First-principles data

La2ZrS5(001) in Pnma, outermost layer 3 S, subsurface S, Zr, La2S, La2S, Zr, S, 3 S and 2 S by DFT (r2SCAN) → direction-averaged surface stress (tensile positive) 1.9 N/m
C10H18Cu2N4O10 in P-1, (01-1) surface, ending in H over H, half a plane of H and N, from the bulk band edges by r2SCAN+rVV10 → electron affinity (EA) 3.29 eV